Calculated properties

Compound & Space group & Case & Theory & Remark & Result \\
\hline
MoReTe4 (molybdenum rhenium telluride) & No. 187 & - & mBEEF & doubtful: the average over energy may be far from the value at the Fermi level itself, and can even change the other way & density of states within about 0.2 eV of the Fermi energy 0.430 states/eV per atom \\
Cu-Al compound CuAl6 & No. 139 & - & r2SCAN & - & density of states within about 0.2 eV of the Fermi energy 0.335 states/eV per atom \\
Ca-Au-Hg compound CaAuHg3 & No. 107 & fixed CaAuZn3 cell & LDA & - & density of states within about 0.2 eV of the Fermi energy 0.385 states/eV per atom \\
Au-Ag-Sn compound Au2AgSn & No. 160 & fixed Au2CuSn cell & PBEsol & - & density of states within about 0.2 eV of the Fermi energy 0.297 states/eV per atom; mean carrier speed at the Fermi energy 10.96 10⁵ m/s \\
Ti-Rh compound TiRh7 & No. 225 & ε_biax = +2% in the (110) plane & LDA & doubtful: the k-mesh, or the interpolation on it, may be too coarse & density of states within about 0.2 eV of the Fermi energy 0.947 states/eV per atom \\
BaCeCo2O6 (barium cerium cobalt oxide) & No. 123 & - & r2SCAN & - & density of states within about 0.2 eV of the Fermi energy 0.714 states/eV per atom; spin polarisation in the vicinity of the Fermi level -67.86 % \\
Fe-Co-Bi compound Fe4CoBi4 & No. 87 & - & PBEsol & - & density of states within about 0.2 eV of the Fermi energy 0.912 states/eV per atom; spin polarisation in the vicinity of the Fermi level -44.10 %; maximum spin magnetic moment on a single atom 2.379 Bohr magnetons \\
Ta-Fe-Cu compound Ta3Fe2Cu & No. 123 & - & r2SCAN & - & density of states within about 0.2 eV of the Fermi energy 0.715 states/eV per atom; spin polarisation in the vicinity of the Fermi level 47.54 %; maximum spin magnetic moment on a single atom 1.649 Bohr magnetons \\
Re-Fe compound ReFe & No. 12 & - & WC & - & density of states within about 0.2 eV of the Fermi energy 1.054 states/eV per atom; mean carrier speed at the Fermi energy 3.375 10⁵ m/s \\
YMnNiP2 (yttrium manganese nickel phosphide) & No. 119 & - & LDA & - & density of states within about 0.2 eV of the Fermi energy 0.752 states/eV per atom \\
Co-Pt-Al compound Co4PtAl5 & No. 123 & +1.6% biaxial strain in (001), no Poisson relaxation & PBEsol & - & density of states within about 0.2 eV of the Fermi energy 0.431 states/eV per atom; energy difference ΔE with respect to the unstrained lattice 7.938 meV per atom; average in-plane stress (tensile positive) 6.504 GPa \\
HfMgTi2Sb2 (hafnium magnesium titanium antimonide) & No. 107 & fixed HfMgTi2Bi2 cell & PBEsol & doubtful: the average over energy may be far from the value at the Fermi level itself, and can even change the other way & density of states within about 0.2 eV of the Fermi energy 0.864 states/eV per atom \\
Y-Cu-Al-In compound YCu2AlIn & No. 107 & under an applied pressure of 5 GPa & LDA & - & density of states within about 0.2 eV of the Fermi energy 0.533 states/eV per atom \\
Ta3Mo4 & I4/mmm & - & r²SCAN+SOC & - & density of states within about 0.2 eV of the Fermi energy 0.532 states/eV per atom \\
Be2Ge (beryllium germanide) & No. 225 & - & WC & - & density of states within about 0.2 eV of the Fermi energy 0.099 states/eV per atom \\
Au5Ag4Sb & P3m1 & at 16 GPa & HSE06 & - & density of states within about 0.2 eV of the Fermi energy 0.204 states/eV per atom \\
Pb2MgZnTe4 (lead magnesium zinc telluride) & No. 47 & - & LDA & - & density of states within about 0.2 eV of the Fermi energy 0.254 states/eV per atom \\
Ce-Zn-Cd compound CeZnCd & No. 189 & - & HSE06 & - & density of states within about 0.2 eV of the Fermi energy 0.568 states/eV per atom; spin polarisation in the vicinity of the Fermi level -2.05 %; maximum spin magnetic moment on a single atom 1.017 Bohr magnetons \\
Y2FeC (yttrium iron carbide) & No. 71 & ε_biax = -1% in the (001) plane & PBEsol & - & density of states within about 0.2 eV of the Fermi energy 0.787 states/eV per atom; mean carrier speed at the Fermi energy 3.059 10⁵ m/s; spin polarisation in the vicinity of the Fermi level 7.36 %; maximum spin magnetic moment on a single atom 0.785 Bohr magnetons; energy difference ΔE with respect to the unstrained lattice 2.819 meV per atom; average in-plane stress (tensile positive) -2.271 GPa \\
Ti-W compound Ti2W5 & No. 69 & - & r2SCAN & - & density of states within about 0.2 eV of the Fermi energy 0.845 states/eV per atom \\
B20 PtAl & - & uniaxial [110] strain of +1% & LDA & - & density of states within about 0.2 eV of the Fermi energy 0.209 states/eV per atom \\
Ta2Cd & I4/mmm & - & r2SCAN & - & density of states within about 0.2 eV of the Fermi energy 1.016 states/eV per atom; mean carrier speed at the Fermi energy 3.450 10⁵ m/s \\
Ta-Mo compound Ta5Mo3 & No. 123 & - & OFR2 & - & density of states within about 0.2 eV of the Fermi energy 0.931 states/eV per atom \\
GeS & Amm2 & - & r²SCAN+rVV10 & - & density of states within about 0.2 eV of the Fermi energy 0.060 states/eV per atom \\
ScSe3 (scandium selenide) & No. 63 & uniaxial [010] strain of -1.2% & SOGGA & - & density of states within about 0.2 eV of the Fermi energy 0.206 states/eV per atom \\
P1 Si1 Te2 Ti2 & No. 115 & - & optB88-vdW & - & density of states within about 0.2 eV of the Fermi energy 0.340 states/eV per atom \\
Ba-Ag-In-Sn compound Ba2Ag4InSn3 & No. 115 & - & vdW-DF-cx & - & density of states within about 0.2 eV of the Fermi energy 0.471 states/eV per atom \\
Y-Zn-Ga compound YZn2Ga6 & No. 191 & fixed YAl2Ga6 cell & r2SCAN & - & density of states within about 0.2 eV of the Fermi energy 0.413 states/eV per atom \\
LaErAg2Si2 (lanthanum erbium silver silicide) & No. 164 & - & r2SCAN & - & density of states within about 0.2 eV of the Fermi energy 0.723 states/eV per atom; spin polarisation in the vicinity of the Fermi level -77.40 %; maximum spin magnetic moment on a single atom 2.826 Bohr magnetons \\
Fe4Cd3Ge (iron cadmium germanide) & No. 123 & fixed Fe4Al3Ge cell & TM & - & density of states within about 0.2 eV of the Fermi energy 0.802 states/eV per atom; spin polarisation in the vicinity of the Fermi level -44.91 %; maximum spin magnetic moment on a single atom 2.002 Bohr magnetons \\
Pt-Au-Ag compound PtAu4Ag4 & No. 139 & - & LDA (VWN) & - & density of states within about 0.2 eV of the Fermi energy 0.290 states/eV per atom \\
PbZnTe2 (lead zinc telluride) & No. 38 & - & r²SCAN+rVV10 & - & density of states within about 0.2 eV of the Fermi energy 0.435 states/eV per atom \\